compound & space group & method & remark & formation energy [eV atom⁻¹] \\
\hline
La3CSn & Pm-3m, no. 221 & MS1 & - & -0.54 \\
In2Pd3Zn & P4/mmm, no. 123 & SevenNet-0 (machine-learned potential) & - & -0.53 \\
GdSF & P4/nmm, no. 129 & DFT (PBEsol) & - & -3.07 \\
Mg2Pd & I4/mmm, no. 139 & r²SCAN+SOC & - & -0.51 \\
Hf2Cl4IBr3 & P1 & GAM & doubtful: it includes the strain energy of another functional's geometry & -1.45 \\
TiZr & Pmma, no. 51 & PET-OMat-S (machine-learned potential) & - & 0.04 \\
Ca2N2S & C2/c, no. 15 & OFR2 & doubtful: it includes the strain energy of another functional's geometry & -1.25 \\
Ni5Pd & R32 & DFT (PBEsol) & - & 0.07 \\
GaB2P3 & P3m1, no. 156 & DFT-LDA & doubtful: it includes the strain energy of another functional's geometry & -0.18 \\
La2Cu3Si & Pmm2, no. 25 & r2SCAN meta-GGA & - & -0.39 \\
ZrCo2Si2 & I4/mmm, no. 139 & PET-OMat-S (machine-learned potential) & - & -0.80 \\
InGeS & R-3m, no. 166 & DFT-LDA & - & -0.39 \\